Me-amd* + CH₃OH* → HMe-amd* + CH₃O* on the Ru(101̄5) surface, HMe-amd: N,N'-dimethylacetamidine, Me-amd: N,N'-dimethylacetamidinate by RPBE//rev-vdW-DF2 (remark: not checked against measurements) -> reaction energy with each species adsorbed separately -0.13 eV
adsorbate reaction HI* + O* ⟶ OH* + I* on the (110) surface of tungsten by RPBE//rev-vdW-DF2 (remark: not checked against measurements) -> reaction energy with each species adsorbed separately -1.05 eV
the reaction cyclo[CH2CH2CH2CHCHCH]* → chd* + H* on Mo(321), chd: 1,3-cyclohexadiene by rev-vdW-DF2 (remark: not checked against measurements) -> reaction energy with each species adsorbed separately -0.53 eV
CH₃CCH* → CH₂CCH* + H* on Rh(211) by rev-vdW-DF2 (remark: not checked against measurements) -> reaction energy with each species adsorbed separately -0.03 eV
the reaction Ni(cyclo[C(CHCH3)CHCHCHCH])(EtCp)* → Ni(EtCp)* + cyclo[C(CHCH3)CHCHCHCH]* on Ni-terminated δ-Ni2Si(100) (axes b < a < c) by RPBE//rev-vdW-DF2 (remark: this method puts whole depositions too far uphill) -> reaction energy with each species adsorbed separately -0.38 eV
bimolecular surface step Rh(PF₃)₂(ad) + Al(CH₃CH(CH₂)CH₃)3Cl(ad) → Rh(CH₃CH(CH₂)CH₃)(PF₃)₂(ad) + Al(CH₃CH(CH₂)CH₃)2Cl(ad) on the Al/Rh-terminated (110) facet of RhAl by RPBE//rev-vdW-DF2 (remark: this method puts whole depositions too far uphill; an adsorbate has partly split) -> reaction energy with each species adsorbed separately -0.03 eV
alpha-cristobalite SiO₂ (101) surface, single silanol coverage 4.9 /nm², reaction O-SiH2(NEt2)* → O-SiH3* + EtN=CHMe (β-hydride elimination; following O-H* + SiH2(NEt2)2 → O-SiH2(NEt2)* + HNEt2; the grafted Si is bonded to one O of the surface), 1.63 nm² cell by RPBE//r2SCAN+rVV10 (remark: not checked against measurements) -> reaction energy including product desorption 0.99 eV, E_rxn to the isolated products, best site sampled 1.01 eV, energy of reaction to the adsorbed products (desorption not included) 0.96 eV, desorption energy of the gaseous product 0.03 eV
the reaction OH* → H* + O* on Sc/Si-terminated ScSi(010) (axes c < a < b) by RPBE//rev-vdW-DF2 (remark: not checked against measurements; the program warned about an electronic state) -> reaction energy with each species adsorbed separately -0.13 eV
a-HfO₂ with an OH site density of 6.7 sites/nm², reaction AsH3 → AsH2* + H* (with the H going to the surface's O), 1.19 nm² cell by rev-vdW-DF2//r2SCAN+rVV10 (remark: not checked against measurements; one patch of a glass that a learned potential made; other bonds change too) -> adsorbed-product state energy with respect to the isolated reactants 0.25 eV
surface dissociation step CH₃CNCH* + * → CH₂CNCH* + H* on Al/Ir-terminated IrAl(110) by rev-vdW-DF2 (remark: not checked against measurements) -> reaction energy with each species adsorbed separately 0.21 eV
CHCCHC* → CCHCC* + H* on Co(0001) by r2SCAN+rVV10//rev-vdW-DF2 (remark: not checked against measurements; its magnetic state may differ from rev-vdW-DF2's) -> reaction energy with each species adsorbed separately 0.25 eV
surface reaction CH₂CC(ads) → CHCC(ads) + H(ads) on C49-TiSi₂(021) with Si termination (lattice parameters a < c < b) by optB88-vdW//rev-vdW-DF2 (remark: not checked against measurements) -> reaction energy with each species adsorbed separately -0.18 eV
CH₃CH(CH₃)OH* → CH₃C(CH₃)OH* + H* on Ir(111) by optB88-vdW//rev-vdW-DF2 (remark: not checked against measurements) -> reaction energy with each species adsorbed separately -0.10 eV
surface dissociation step CH₃CH(CH₃)NCHCHNC(CH₂)CH₃* + * → CH₃CH(CH₃)NCHCHNC(CH)CH₃* + H* on Al/Co-terminated CoAl(110) by RPBE//rev-vdW-DF2 (remark: not checked against measurements) -> reaction energy with each species adsorbed separately -0.26 eV
a-SiCN:H (39 at.% H, Si₃₆N₂₂C₂₈H₅₄), reaction Si-H + HBr → Si-Br + H2 of one molecule with one Si-H bond, at one 1.49 Å bond picked as typical, with the attacked Si bonded to 2 H and 2 C, and the leaving H to 1 Si by r2SCAN+rVV10 (remark: this method missed its lab check on reaction energies; the glass is a bond-switching model) -> energy of reaction (referenced to the free gas and pristine glass, with the byproduct desorbed to the gas phase, negative when favorable) -0.84 eV
bare Pt(111), reaction MoCp2H2 → MoH2(C5H5)* + C5H5* (MoCp2H2 = bis(cyclopentadienyl)dihydridomolybdenum), 1.07 nm² cell by RPBE//r2SCAN+rVV10 (remark: not checked against measurements; its electronic state is in doubt; the path was followed in a higher electronic state) -> adsorbed-product state energy with respect to the isolated reactants -0.80 eV